Ga2Cu4ZrSc (P-6m2, No. 187) | DFT-r2SCAN | volume-normalised absorption cross-section of a small spherical particle in water over 400–700 nm: 12 μm²/μm³ | volume-normalised absorption cross-section of a small spherical particle in water over 700–1350 nm: 7.2 μm²/μm³
Ni3Co (Pmm2, No. 25) | DFT-r2SCAN | volume-normalised absorption cross-section of a small spherical particle in water over 400–700 nm: 12 μm²/μm³ | volume-normalised absorption cross-section of a small spherical particle in water over 700–1350 nm: 3.4 μm²/μm³
TiSeS (P2/m, No. 10) | r2SCAN+rVV10 | volume-normalised absorption cross-section of a small spherical particle in water over 400–700 nm: 15 μm²/μm³ | volume-normalised absorption cross-section of a small spherical particle in water over 700–1350 nm: 4.3 μm²/μm³
In4Ag9 (P-43m, No. 215) | DFT-r2SCAN | volume-normalised absorption cross-section of a small spherical particle in water over 400–700 nm: 12 μm²/μm³ | volume-normalised absorption cross-section of a small spherical particle in water over 700–1350 nm: 2.2 μm²/μm³
Al3Zn2La (C2/m, No. 12) | DFT-r2SCAN | volume-normalised absorption cross-section of a small spherical particle in water over 400–700 nm: 10 μm²/μm³ | volume-normalised absorption cross-section of a small spherical particle in water over 700–1350 nm: 3.3 μm²/μm³
SnIn2LaTe4 (P2/m, No. 10) | r2SCAN+rVV10 | volume-normalised absorption cross-section of a small spherical particle in water over 400–700 nm: 10 μm²/μm³ | volume-normalised absorption cross-section of a small spherical particle in water over 700–1350 nm: 3.4 μm²/μm³
NiPt2Ge (I4/mcm, No. 140) | DFT-r2SCAN | volume-normalised absorption cross-section of a small spherical particle in water over 400–700 nm: 11 μm²/μm³ | volume-normalised absorption cross-section of a small spherical particle in water over 700–1350 nm: 2.2 μm²/μm³
NbNi2Sb (P63/mmc, No. 194) | DFT-r2SCAN | volume-normalised absorption cross-section of a small spherical particle in water over 400–700 nm: 8.8 μm²/μm³ | volume-normalised absorption cross-section of a small spherical particle in water over 700–1350 nm: 4.0 μm²/μm³
GaRuCrTi (F-43m, No. 216) | DFT-r2SCAN | volume-normalised absorption cross-section of a small spherical particle in water over 400–700 nm: 6.8 μm²/μm³ | volume-normalised absorption cross-section of a small spherical particle in water over 700–1350 nm: 1.7 μm²/μm³
Zn2PtBaGe (I4mm, No. 107) | DFT-r2SCAN | volume-normalised absorption cross-section of a small spherical particle in water over 400–700 nm: 17 μm²/μm³ | volume-normalised absorption cross-section of a small spherical particle in water over 700–1350 nm: 4.9 μm²/μm³
ordered ZrPdCuIn0.5Ga0.5 (P-4m2, No. 115) | DFT-r2SCAN | volume-normalised absorption cross-section of a small spherical particle in water over 400–700 nm: 14 μm²/μm³ | volume-normalised absorption cross-section of a small spherical particle in water over 700–1350 nm: 5.4 μm²/μm³
SbP5 (P21/m) | DFT-r2SCAN | volume-normalised absorption cross-section of a small spherical particle in water over 400–700 nm: 8.3 μm²/μm³ | volume-normalised absorption cross-section of a small spherical particle in water over 700–1350 nm: 1.6 μm²/μm³
In5NbSc6 (Cmmm, No. 65) | DFT-r2SCAN | volume-normalised absorption cross-section of a small spherical particle in water over 400–700 nm: 14 μm²/μm³ | volume-normalised absorption cross-section of a small spherical particle in water over 700–1350 nm: 4.6 μm²/μm³
Pt9Al2Sb (P4/mmm) | DFT-r2SCAN | volume-normalised absorption cross-section of a small spherical particle in water over 400–700 nm: 9.0 μm²/μm³ | volume-normalised absorption cross-section of a small spherical particle in water over 700–1350 nm: 2.2 μm²/μm³
SnLa4SbSe2 (P2/m, No. 10) | r2SCAN+rVV10 | volume-normalised absorption cross-section of a small spherical particle in water over 400–700 nm: 14 μm²/μm³ | volume-normalised absorption cross-section of a small spherical particle in water over 700–1350 nm: 7.4 μm²/μm³
PtFe2CrN (P4/mmm, No. 123) | DFT-r2SCAN | volume-normalised absorption cross-section of a small spherical particle in water over 400–700 nm: 16 μm²/μm³ | volume-normalised absorption cross-section of a small spherical particle in water over 700–1350 nm: 4.4 μm²/μm³
Mg4CaGe2 (P42/mnm, No. 136) | DFT-r2SCAN | volume-normalised absorption cross-section of a small spherical particle in water over 400–700 nm: 12 μm²/μm³ | volume-normalised absorption cross-section of a small spherical particle in water over 700–1350 nm: 4.0 μm²/μm³
Ga2RhRuY (I-4m2, No. 119) | DFT-r2SCAN | volume-normalised absorption cross-section of a small spherical particle in water over 400–700 nm: 20 μm²/μm³ | volume-normalised absorption cross-section of a small spherical particle in water over 700–1350 nm: 5.5 μm²/μm³
NbInBiO6 (P42nm, No. 102) | DFT-r2SCAN | volume-normalised absorption cross-section of a small spherical particle in water over 400–700 nm: 9.4 μm²/μm³ | volume-normalised absorption cross-section of a small spherical particle in water over 700–1350 nm: 11 μm²/μm³
Ga4AuPtSc2 (Amm2, No. 38) | DFT-r2SCAN | volume-normalised absorption cross-section of a small spherical particle in water over 400–700 nm: 13 μm²/μm³ | volume-normalised absorption cross-section of a small spherical particle in water over 700–1350 nm: 4.4 μm²/μm³
A15 Nb3Sn (Pm-3n) | DFT-r2SCAN | volume-normalised absorption cross-section of a small spherical particle in water over 400–700 nm: 11 μm²/μm³ | volume-normalised absorption cross-section of a small spherical particle in water over 700–1350 nm: 4.1 μm²/μm³
La4Pb3 (I-43d) | DFT-r2SCAN | volume-normalised absorption cross-section of a small spherical particle in water over 400–700 nm: 15 μm²/μm³ | volume-normalised absorption cross-section of a small spherical particle in water over 700–1350 nm: 5.6 μm²/μm³
Rh9W2Mg (P4/mmm, No. 123) | DFT-r2SCAN | volume-normalised absorption cross-section of a small spherical particle in water over 400–700 nm: 6.6 μm²/μm³ | volume-normalised absorption cross-section of a small spherical particle in water over 700–1350 nm: 2.6 μm²/μm³
Tl2InSe3 (C2/c) | r2SCAN+rVV10 | volume-normalised absorption cross-section of a small spherical particle in water over 400–700 nm: 13 μm²/μm³ | volume-normalised absorption cross-section of a small spherical particle in water over 700–1350 nm: 6.2 μm²/μm³
In9Mg3Ba (C2/m, No. 12) | DFT-r2SCAN | volume-normalised absorption cross-section of a small spherical particle in water over 400–700 nm: 7.6 μm²/μm³ | volume-normalised absorption cross-section of a small spherical particle in water over 700–1350 nm: 2.3 μm²/μm³
CuRu6P4 (P-6m2, No. 187) | DFT-r2SCAN | volume-normalised absorption cross-section of a small spherical particle in water over 400–700 nm: 13 μm²/μm³ | volume-normalised absorption cross-section of a small spherical particle in water over 700–1350 nm: 4.6 μm²/μm³
Ag2Sr2Ba (P21/m, No. 11) | DFT-r2SCAN | volume-normalised absorption cross-section of a small spherical particle in water over 400–700 nm: 48 μm²/μm³ | volume-normalised absorption cross-section of a small spherical particle in water over 700–1350 nm: 6.9 μm²/μm³
InAuZrHf (P4mm, No. 99) | DFT-r2SCAN | volume-normalised absorption cross-section of a small spherical particle in water over 400–700 nm: 18 μm²/μm³ | volume-normalised absorption cross-section of a small spherical particle in water over 700–1350 nm: 5.8 μm²/μm³
AuYSi (Immm, No. 71) | DFT-r2SCAN | volume-normalised absorption cross-section of a small spherical particle in water over 400–700 nm: 19 μm²/μm³ | volume-normalised absorption cross-section of a small spherical particle in water over 700–1350 nm: 5.3 μm²/μm³
SnPd5Y6 (Cmmm, No. 65) | DFT-r2SCAN | volume-normalised absorption cross-section of a small spherical particle in water over 400–700 nm: 27 μm²/μm³ | volume-normalised absorption cross-section of a small spherical particle in water over 700–1350 nm: 7.8 μm²/μm³
AuBaO2 (P63/mmc, No. 194) | DFT-r2SCAN | volume-normalised absorption cross-section of a small spherical particle in water over 400–700 nm: 13 μm²/μm³ | volume-normalised absorption cross-section of a small spherical particle in water over 700–1350 nm: 4.8 μm²/μm³
NbFeRh2 (P4/mmm) | DFT-r2SCAN | volume-normalised absorption cross-section of a small spherical particle in water over 400–700 nm: 6.8 μm²/μm³ | volume-normalised absorption cross-section of a small spherical particle in water over 700–1350 nm: 2.7 μm²/μm³